First-principles data

[DD-RSH-CAM] Cu2O (Pn-3m), interstitial Ar (remark: this charge state isn't settled): r_min(Ar–Cu), charge state q = 0 = 2.43 Å